{"compound": "monoclinic HfO2", "system": "Lu_{Hf}-Ti_{Hf} complex, charge +2, spin 3/2, about C1 symmetry, nucleus: O with 1 Ti at 1.83 Å, 1 Lu at 2.27 Å and 1 Hf at 2.32 Å, 2.55 Å from the atom with the most spin", "method": "DFT-HSE06", "remark": "the sign means little, as η is near 1", "nuclear quadrupole coupling constant of ¹⁷O [MHz]": 1.92, "ηQ": 0.92}
{"compound": "alpha-Al2O3", "space_group": "R-3c", "system": "N_{O}-Si_{Al} complex, charge -1, spin 1/2, about C1 symmetry, nucleus: O with 1 Si at 1.76 Å and 3 Al at 1.88 to 2.07 Å, 1.76 Å from the atom with the most spin, mean of 2 alike", "method": "r²SCAN on HSE06 geometries", "remark": "this charge is never the stable one; the sign means little, as η is near 1", "nuclear quadrupole coupling constant of ¹⁷O [MHz]": 2.57}